{"formula": "Rb₂AgInBr₄", "sg": "P2/m", "xc": "r²SCAN", "atomic volume [Å³ per atom]": 35.4}